{"formula": "InGa3As2P2", "sg": "Pmm2", "xc": "DFT-LDA", "remark": "doubtful: it includes the strain energy of another functional's geometry", "formation energy [eV/atom]": -0.30}